First-principles data

## Co₃LaB₄O₁₂ (space group R32, No. 155), +2% equibiaxial strain in (0001)
LAK results
calculated band gap: 1.92 eV

## InTe₂ (space group P3̄m1, No. 164), +2% equibiaxial strain in (001)
r2SCAN results
calculated band gap: 0.00 eV